Computed values

Within r2SCAN ΔSCF on r2SCAN+rVV10 geometries, an F atom (in C4F5; bonded to C; F-C 1.32 Å; one of 4 alike) of reacted hexafluorobutadiene (split into C4F5 (on Si) and F (on Si)) on Si(100)-2×1 surface saturated with H–Si–Si–OH dimers, all oriented the same way within a row (θ = 0.85 nm⁻²) (remark: not checked against measurements; other products may be lower) is found to have a F 1s core-level shift relative to F bonded to C in gas-phase C₄F₆ (heavy-atom neighbor at 1.31 Å) of -1.82 eV, an initial-state part of the F 1s shift (relative to F bonded to C in gaseous C4F6, 1.31 Å from its heavy neighbour) of -0.52 eV and a final-state (screening) part of the F 1s shift (relative to F bonded to C in gaseous C4F6, 1.31 Å from its heavy neighbour) of -1.30 eV.

Within PBEsol ΔSCF on r2SCAN+rVV10 geometries, an F atom (bonded to C; one of 3 alike) of intact adsorbed CF3COOH on hydroxyl-covered monoclinic HfO₂(1̄11) with OH densities of 2.3 nm⁻² (terminal) and 2.3 nm⁻² (bridging) (θ = 0.76 nm⁻²) (remark: not checked against measurements; at best metastable, as a reacted form is lower; a bond of the surface opens) is found to have a F 1s core-level shift (CLS) from the line of F bound to C in gas-phase CF₃COOH of -1.89 eV.

Within HSE06 ΔSCF on r2SCAN+rVV10 geometries, an F atom (in a molecule with no bond to the surface; bonded to C; F-C 1.36 Å; one of 2 alike) of intact adsorbed hexafluorobutadiene on a-SiO₂ with OH coverage of 4.1 nm⁻² (θ = 0.69 nm⁻²) (remark: not checked against measurements; one small patch, and a learned potential made the glass; the surface is metastable, as it has a lower form) is found to have a F 1s core-level shift relative to F bonded to C in gas-phase C₄F₆ (heavy-atom neighbor at 1.35 Å) of -0.67 eV.

The carbon–fluorine complex (CAl–FO) in sapphire (Al₂O₃) (charge +2, atom: F with 3 Al at 1.85 to 2.13 Å, part of the defect) was studied in PBEsol ΔSCF on r2SCAN geometries (remark: such values missed their lab check, which had only other elements), where its F 1s BE shift referenced to the fluorine-on-oxygen defect with charge +1 equals -0.08 eV.

An F atom (in F3W; bonded to W, and to Mo of the surface; one of 2 alike) of the adsorbed product of the step WF4* → WF3* + F* (earlier: WF6 dissociates at its bond to F, then the fragment gives F to the face) on Mo(110) (clean surface) (θ = 0.89 nm⁻²) was studied in r2SCAN ΔSCF on r2SCAN+rVV10 geometries (remark: not checked against measurements; the product may have lower forms), where its F 1s core-electron binding energy shift (ΔCEBE) relative to F bound to W in an isolated WF₆ molecule once the adsorbate-free substrate's work function is added equals -4.28 eV, its initial-state contribution to the F 1s core-level shift relative to F bonded to W in gas-phase WF₆, with the work function of the adsorbate-free surface added equals -1.29 eV and its F 1s core-level shift minus its initial-state part, both relative to F bonded to W in gas-phase WF₆ and with the adsorbate-free surface work function added equals -2.99 eV.

An F atom (in F4W; bonded to W, and to Ru of the surface; one of 2 alike) of the adsorbed product of the step WF5* → WF4* + F* (earlier: WF6 dissociates at its bond to F) on bare Ru(0001) (coverage 0.99 per nm²) was studied in r2SCAN ΔSCF on r2SCAN+rVV10 geometries (remark: not checked against measurements; the product may have lower forms), where its F 1s core-electron binding energy shift (ΔCEBE) relative to F bound to W in an isolated WF₆ molecule once the adsorbate-free substrate's work function is added equals -3.70 eV, its initial-state contribution to the F 1s core-level shift relative to F bonded to W in gas-phase WF₆, with the work function of the adsorbate-free surface added equals -0.79 eV and its F 1s core-level shift minus its initial-state part, both relative to F bonded to W in gas-phase WF₆ and with the adsorbate-free surface work function added equals -2.91 eV.